DFT results

| crystal | symmetry | theory | result |
|---|---|---|---|
| Ga₂Zn₅Ag₄ | P2/m, No. 10 | r²SCAN | Fermi-level density of states 0.22 per eV per atom |
| HgPb₂O₂IBr | Cm, No. 8 | r²SCAN+rVV10 | electron density-of-states effective mass 0.79 m_e; NC (300 K) 1.8e+19 cm⁻³; splitting between the lowest and second-lowest conduction bands 1.02 eV; effective mass of a hole (m*h) 1.2 m_e; hole DOS mass mdh 1.6 m_e; NV (300 K) 5.1e+19 cm⁻³ |
| CeBrCl₂ | P2₁/m, No. 11 | r²SCAN+U | formation energy -2.56 eV per atom |
| C6H16N2O6 | P21 | r²SCAN+rVV10 | average QTAIM atomic volume of C 6.7 Å³; average QTAIM atomic volume of H 4.2 Å³; average QTAIM atomic volume of O 17.2 Å³; average QTAIM atomic volume of N 11.8 Å³ |
| K₉O₂Br₃F | P3̄m1, No. 164 | r²SCAN+rVV10 | resistivity–mean free path product along the worst axis 98.3 ×10⁻¹⁶ Ω m² |
| Rh₂SeSCl₂ | Cm, No. 8 | r²SCAN+rVV10 | shortest Rh–S distance 2.30 Å; shortest Rh–Se distance 2.39 Å; shortest Rh–Cl distance 2.47 Å |
| PbCu₂Se₂O₆Br₂ | Cmcm, No. 63 | r²SCAN | formation energy -0.85 eV per atom |
| TaSi | P2₁3, No. 198 | r²SCAN | unscreened Drude ħω_p 4.41 eV; lowest plasmon frequency 20.53 eV; solar absorptance αs (opaque) 47 %; luminous transmittance of a 10 nm thick film 23 %; mean ε2 over 800–2500 nm (interband only, no Drude term) 30 |
| PtC₁₀N₂H₈Br₂Cl₂ | P1̄, No. 2 | r²SCAN+rVV10 | number of electrons in occupied 2p states per N atom 3.4; DOS-weighted average of E − E_VBM over occupied N 2p states -6.22 eV; number of electrons in occupied 1s states per H atom 0.6; DOS-weighted average of E − E_VBM over occupied H 1s states -6.67 eV; number of electrons in occupied 5d states per Pt atom 8.5; DOS-weighted average of E − E_VBM over occupied Pt 5d states -1.81 eV |
| Au₂PtPd₃ | P4/mmm, No. 123 | r²SCAN | PDOS(EF) of palladium 4d orbitals per eV per atom of Pd 0.79; PDOS(EF) of platinum 5d orbitals per eV per atom of Pt 1.27; PDOS(EF) of gold 5d orbitals per eV per atom of Au 0.14 |
| GaNaH₃BP₂O₁₀ | C2/c, No. 15 | r²SCAN | incompressibility 71 GPa |
| C20H17ClN2O4 | P1 | r²SCAN+rVV10 | shortest H–N distance 1.03 Å; shortest C–H distance 1.08 Å; shortest C–N distance 1.34 Å; closest C–C contact distance 1.39 Å; shortest O–Cl distance 1.44 Å |